{"compound": "Ge4SeS3", "space_group": "P-1", "system": "Mg_i center, atomically ordered alloy", "method": "r2SCAN+rVV10", "remark": "the guest may have taken a host atom's site", "magnesium Bader net charge at a total defect charge of 0 [e]": 1.63}